When Mn on Zn's site in wurtzite ZnO [P63mc] (charge +2, spin 3/2, about Cs symmetry, nucleus: Zn with 4 O at 1.93 to 2.15 Å, 3.27 Å from the atom with the most spin) is calculated with HSE06, the quadrupole coupling constant of ⁶⁷Zn is 31.4 MHz, the nuclear quadrupole coupling asymmetry η is 0.08, the Voronoi atomic spin population ρ is 0.002 electrons, the s-projected spin magnetization within the atom's PAW sphere is 0.001 electrons, the p-orbital spin population in the atom's PAW sphere is 0.001 electrons and the integrated d spin density inside the atomic PAW sphere is -0.001 electrons.
When a gallium–oxygen divacancy (VGa–VO) in InGaZnO₄ (IGZO) [P2/m, monoclinic] (Ga and Zn ordered in rows, charge 0, spin 1/2, on the O site with 2 Ga and 2 Zn at a mean 1.99 Å, about C1 symmetry, nucleus: Zn with 4 O at 1.96 to 1.99 Å, 1.99 Å from the atom with the most spin) is calculated with r2SCAN on HSE06 geometries, the quadrupole coupling constant of ⁶⁷Zn is 9.68 MHz and the Voronoi atomic spin population ρ is 0.010 electrons.